DFT results

| compound | symmetry | system | method | remark | result |
|---|---|---|---|---|---|
| silicon carbide (SiC) | F4̄3m | Si-site P at a perfect (undissociated) screw dislocation, Burgers vector 1/2⟨110⟩, line along ⟨110⟩, core structure: glide set, reconstructed with a double period, one defect per 12.3 Å of line | HSE06 on r2SCAN geometries | not checked against measurements | stable q (core site, EF − EV = Eg/2) 1 e; stable q (bulk site, EF − EV = Eg/2) 1 e |
| gallium arsenide (GaAs) | F4̄3m | zinc on the gallium sublattice at the As-core 30° Shockley partial dislocation, Burgers vector 1/6⟨112⟩, line along ⟨110⟩, glide plane (111), core structure: glide set, with its core atoms paired along the line, one defect per 16.0 Å of line | HSE06 on r2SCAN geometries | not checked against measurements | stable q (core site, EF − EV = Eg/2) -1 e; stable q (bulk site, EF − EV = Eg/2) -1 e |
| silicon (Si) | Fd3̄m | carbon interstitial at the 90° Shockley partial, Burgers vector 1/6⟨112⟩, line along ⟨110⟩, glide plane (111), core structure: glide set, with the double-period reconstruction, one defect per 15.4 Å of line | HSE06 on r2SCAN geometries | not checked against measurements | stable q (core site, EF − EV = Eg/2) 0.00 e; stable q (bulk site, EF − EV = Eg/2) 0.00 e; charge transition level ε(+1/0) at the dislocation core, relative to the bulk VBM 0.16 eV; (+1/0) transition level above the bulk valence band maximum for the defect in bulk material 0.32 eV; (0/-1) transition level above the bulk valence band maximum for the defect in bulk material 1.02 eV |